Computed values

| compound | space group | system | method | result | experiment |
|---|---|---|---|---|---|
| SrNiIn$_4$ | #63 | - | DFT-r2SCAN | net magnetic moment 0.00 μB/atom | - |
| KTa8C8 | I4/mmm | - | revTPSS | net magnetic moment 0.00 μB/atom | - |
| TaVO4 | I41md | (100) surface | r2SCAN+rVV10 | ionization energy 5.21 eV | - |
| CuHg$_2$AlTe$_4$ | #82 | - | r2SCAN+rVV10 | bulk modulus 50 GPa | - |
| Pb$_2$HfS$_4$ | #55 | point defect V$_\text{S}$[0], S-rich conditions | r2SCAN+rVV10 | formation energy 2.83 eV | - |
| L12 HfPt$_3$(111) surface | #221 | - | DFT-r2SCAN | surface energy 1.93 J/m2 | - |
| TlCl$_3$ | #58 | - | DD-r2SCANH with spin-orbit coupling | calculated band gap 3.16 eV | - |
| ThZrBi(111) surface | #129 | - | r2SCAN+rVV10 | surface energy 1.39 J/m2 | - |
| Pb$_3$Zr$_2$TiO$_{12}$ | #7 | - | DFT-HSE06 | calculated band gap 1.63 eV | - |
| Al$_3$BC$_3$ | #165 | - | DFT-r2SCAN | bulk modulus 159 GPa | Al3BC3 (phase not stated): bulk modulus = 123 GPa (ceramic) |
| Ag$_2$BiCu$_4$O$_8$(101) surface | #139 | slab: large | RPBE | adsorption energy of O by RPBE 2.82 eV; adsorption energy of OOH by RPBE 4.10 eV; adsorption energy of O less that of OOH by RPBE -1.28 eV | - |
| OsPd11Au4Sn16 | P-3m1 | - | DFT-r2SCAN | density 10.18 g/cm³; energy above competing phases 31 meV/atom; cohesive energy 4.08 eV/atom; states at Fermi level 0.39 per eV per atom | - |
| Sc$_6$N$_5$F | #12 | - | r2SCAN, for its lowest face | surface energy 1.41 J/m²; work function 1.67 eV | - |
| ZrTiSi | #129 | - | DFT-r2SCAN | bulk modulus 137 GPa | - |
| Ti$_3$Cr$_2$Tc$_2$ | #166 | - | DFT-r2SCAN | formation energy -0.29 eV/atom | - |
| GeS$_2$(112) surface | #122 | - | DFT-r2SCAN | surface energy 0.45 J/m2 | - |